Simulation summary

Within r²SCAN, Sr2FeCuSn4 [Amm2, no. 38] is found to have an electrons per atom (filled shells, Sn 5p) of 3.3 and a band centre from the Fermi level (filled shells, Sn 5p) of -2.52 eV.